DFT-r2SCAN gives Cs2MnGe3O9 (P63/m) a net spin moment of 0.00 Bohr magnetons per atom.
PET-MAD-S 1.6 (machine-learned potential) predicts that ordered Mg0.625Cd0.375S (P-42m) has a formation energy from the elements of -1.36 eV/atom.
r2SCAN+rVV10 gives Ge2 Nb1 Ti1 (Pmmm) (same cell size and shape as HfTiGe2) an electronic density of states near the Fermi level (within about 0.4 eV) of 0.571 states/eV per atom.
DFT-PBE predicts that ordered Sn0.5Si0.5O2 (C2221) (same cell size and shape as GeSiO4) has a calculated minimum vertical band gap of 2.892 eV.